DFT results

## a-InGaZnO (In:Ga:Zn = 1:3:6), Ga atom (neighbours O at 1.83, 1.84 and 1.92 Å; nearest metal Ga at 2.95 Å; 1.56 Å from the defect) with the most spin in its sphere at an O vacancy (charge +1; the missing O was bonded to 2 Ga and 1 Zn; nearest metals Ga at 1.5 Å, Ga at 1.6 Å, Zn at 3.0 Å, Zn at 3.1 Å and Zn at 3.5 Å)
HSE06 on r²SCAN geometries results
remark: not checked against measurements; a learned potential made the glass; this method's Ga and In couplings were 30 to 70% too small in two measured radicals; the isotropic part lacks core polarization; this form is never the stable one in HSE06
⁶⁹Ga Fermi-contact hyperfine constant: 1537 MHz
⁶⁹Ga principal HFCC (smallest in magnitude): 1477 MHz
intermediate-magnitude principal value of the ⁶⁹Ga hyperfine tensor: 1478 MHz
principal ⁶⁹Ga hyperfine coupling constant of largest magnitude: 1655 MHz

## In-Ga-O in the amorphous phase (In:Ga at. ratio 1:5), Ga atom (neighbours O at 1.86, 1.89 and 1.89 Å; nearest metal Ga at 2.86 Å; 1.94 Å from the defect) with the most spin in its sphere at an O vacancy holding one H (charge 0; as H on metal; the missing O was bonded to 3 Ga; nearest metals Ga at 1.9 Å, Ga at 1.9 Å, Ga at 2.0 Å, Ga at 3.1 Å and Ga at 3.6 Å)
r2SCAN results
remark: not checked against measurements; a learned potential made the glass; this method's Ga and In couplings were 30 to 70% too small in two measured radicals; the isotropic part lacks core polarization; this form is never the stable one in HSE06
⁶⁹Ga Fermi-contact hyperfine constant: 3863 MHz
⁶⁹Ga principal HFCC (smallest in magnitude): 3773 MHz
intermediate-magnitude principal value of the ⁶⁹Ga hyperfine tensor: 3775 MHz
principal ⁶⁹Ga hyperfine coupling constant of largest magnitude: 4041 MHz

## Ga-Zn-O in the amorphous phase (Ga:Zn at. ratio 5:1), Ga atom (neighbours O at 1.86, 1.91, 1.93, 1.99 and 2.18 Å; nearest metal Ga at 3.01 Å; 4.44 Å from the defect) at an O vacancy (charge +1; the missing O was bonded to 3 Ga; nearest metals Ga at 1.7 Å, Ga at 1.9 Å, Ga at 2.1 Å, Ga at 2.8 Å and Zn at 3.1 Å)
r2SCAN results
remark: not checked against measurements; a learned potential made the glass; this method's Ga and In couplings were 30 to 70% too small in two measured radicals; the isotropic part lacks core polarization; this form is never the stable one in HSE06
⁶⁹Ga Fermi-contact hyperfine constant: 83.6 MHz
⁶⁹Ga principal HFCC (smallest in magnitude): 81.3 MHz
intermediate-magnitude principal value of the ⁶⁹Ga hyperfine tensor: 81.6 MHz
principal ⁶⁹Ga hyperfine coupling constant of largest magnitude: 88.0 MHz

## a-InGaZnO (In:Ga:Zn = 1:3:2), Ga atom (neighbours O at 1.83, 1.85, 1.86 and 1.90 Å; nearest metal Zn at 2.90 Å; 4.49 Å from the defect) at an O vacancy (charge +1; the missing O was bonded to 2 In, 1 Ga and 1 Zn; nearest metals In at 2.1 Å, Zn at 2.2 Å, In at 2.4 Å, Ga at 3.0 Å and Zn at 3.1 Å)
HSE06 on r²SCAN geometries results
remark: not checked against measurements; a learned potential made the glass; this method's Ga and In couplings were 30 to 70% too small in two measured radicals; the isotropic part lacks core polarization; this form is never the stable one in HSE06
⁶⁹Ga Fermi-contact hyperfine constant: 90.0 MHz
⁶⁹Ga principal HFCC (smallest in magnitude): 87.0 MHz
intermediate-magnitude principal value of the ⁶⁹Ga hyperfine tensor: 87.0 MHz
principal ⁶⁹Ga hyperfine coupling constant of largest magnitude: 97.0 MHz

## amorphous In-Ga-Zn oxide (In:Ga:Zn = 1:4:1), Ga atom (neighbours O at 1.81, 1.86 and 1.87 Å; H at 1.62 Å; nearest metal Ga at 2.95 Å; 1.62 Å from the defect) at an O vacancy holding two H (charge +1; as two H on metals; the missing O was bonded to 3 Ga and 1 Zn; nearest metals Ga at 1.8 Å, Ga at 2.0 Å, Ga at 2.4 Å, Zn at 2.5 Å and Ga at 3.5 Å)
HSE06 on r²SCAN geometries results
remark: a learned potential made the glass; the structure isn't a minimum in HSE06; this method's Ga and In couplings were 30 to 70% too small in two measured radicals; the isotropic part lacks core polarization; this form is never the stable one in HSE06
⁶⁹Ga Fermi-contact hyperfine constant: 23.9 MHz
⁶⁹Ga principal HFCC (smallest in magnitude): 21.4 MHz
intermediate-magnitude principal value of the ⁶⁹Ga hyperfine tensor: 22.1 MHz
principal ⁶⁹Ga hyperfine coupling constant of largest magnitude: 28.1 MHz

## a-InGaZnO (In:Ga:Zn = 1:2:1), Ga atom (neighbours O at 1.84, 1.85 and 1.91 Å; nearest metal Zn at 2.71 Å; 1.87 Å from the defect) with the most spin in its sphere at an O vacancy (charge +1; the missing O was bonded to 2 In and 1 Ga; nearest metals Ga at 1.9 Å, In at 2.2 Å, In at 2.3 Å, Zn at 2.9 Å and In at 3.7 Å)
r2SCAN results
remark: not checked against measurements; a learned potential made the glass; this method's Ga and In couplings were 30 to 70% too small in two measured radicals; the isotropic part lacks core polarization; this form is never the stable one in HSE06
⁶⁹Ga Fermi-contact hyperfine constant: 1623 MHz
⁶⁹Ga principal HFCC (smallest in magnitude): 1564 MHz
intermediate-magnitude principal value of the ⁶⁹Ga hyperfine tensor: 1567 MHz
principal ⁶⁹Ga hyperfine coupling constant of largest magnitude: 1738 MHz

## Ga2O3 (amorphous), Ga atom (neighbours O at 1.86, 1.88, 1.88 and 1.90 Å; nearest metal Ga at 2.89 Å; 4.12 Å from the defect) at an O vacancy holding one H (charge 0; as H on metal; the missing O was bonded to 2 Ga; nearest metals Ga at 1.2 Å, Ga at 2.2 Å, Ga at 3.2 Å, Ga at 3.5 Å and Ga at 3.5 Å)
HSE06 on r²SCAN geometries results
remark: not checked against measurements; a learned potential made the glass; this method's Ga and In couplings were 30 to 70% too small in two measured radicals; the isotropic part lacks core polarization; this form is never the stable one in HSE06
⁶⁹Ga Fermi-contact hyperfine constant: 86.0 MHz
⁶⁹Ga principal HFCC (smallest in magnitude): 83.0 MHz
intermediate-magnitude principal value of the ⁶⁹Ga hyperfine tensor: 83.0 MHz
principal ⁶⁹Ga hyperfine coupling constant of largest magnitude: 91.0 MHz

## a-InGaZnO (In:Ga:Zn = 2:3:1), metal with the most spin at an O vacancy (charge +1)
HSE06 on r²SCAN geometries results
remark: not checked against measurements; a learned potential made the glass; this method's Ga and In couplings were 30 to 70% too small in two measured radicals; the isotropic part lacks core polarization; such forms are almost never the stable ones; some sites may ionize in a larger cell
isotropic ⁶⁹Ga hyperfine coupling (highest of 16 sites where that is Ga): 2811 MHz
scatter (1σ) of the isotropic ⁶⁹Ga hyperfine coupling (over 16 sites where that is Ga): 660 MHz